PBE0 gives La5Ta2O12 (space group C2/m) an E_f of -3.44 eV atom⁻¹.
r2SCAN gives BiAuO2 (space group P-1) a calculated minimum direct energy gap of 0.96 eV.
r2SCAN predicts that the (100) ZnTiN2 surface (space group Pna21) has a r2SCAN molecular adsorption energy of H2 of -0.38 eV.
r2SCAN gives LaNiO3 (space group P63/mmc) a volumetric mass density of 7.22 g/cm3, a ΔE vs. competing phases of 65 meV/atom, an E_coh per atom of 5.84 eV atom⁻¹ and a total DOS at the Fermi energy of 0.05 per eV per atom. When LaNiO3 (rhombohedral, R-3c) is measured, the density is 7.219 g/cm³.
r2SCAN+D4 predicts that TiVO4F·H2O (space group P1) has a net spin moment of 0.00 μB/atom.
r2SCAN+D4 predicts that Li14Pt5B10C10 (space group R-3m) has a volumetric mass density of 6.10 g/cm3, a ΔE vs. competing phases of 41 meV/atom and a total DOS at the Fermi energy of 0.13 per eV per atom.
r2SCAN+rVV10 gives ZnGe2P2 (space group I41/amd) an E_f of -0.17 eV atom⁻¹.
r2SCAN predicts that Gd4Cr4SiO20 (space group C2/m) (remark: the magnetic order is undecided) has a net spin moment of 0.00 μB/atom.